Simulation summary

La2GeBr2 [P-3m1], As substituting for Ge, 1 in 7 by r²SCAN+D3(BJ) => a-axis lattice constant 4.397 Å, unit-cell parameter c 9.908 Å, doped-site bond distance d$_{avg}$, averaged over the 6 nearest neighbours 3.077 Å, volumetric strain based on volume per atom -0.683 %